{"compound": "Si(100)-(2×1), with one H on each dimer atom", "system": "Mn atom (in C7H9Mn; bonded to 5 C, and to Si of the surface) of the adsorbed product of the step Si-H* + Mn(EtCp)2 → Si-Mn(EtCp)* + EtCpH, coverage 0.85 per nm²", "method": "PBEsol ΔSCF on r²SCAN+rVV10 geometries", "remark": "not checked against measurements; the free molecule's spin state is unsure; the product may have lower forms; less sure, as electrons probably drifted into a level that the hole pulls down; about the mean of a spin-split line; less sure for a transition metal in a compound", "core-level Mn 2p3/2 binding-energy shift (relative to Mn bonded to 8 C in gaseous Mn(MeCp)(CO)3) [eV]": -0.96}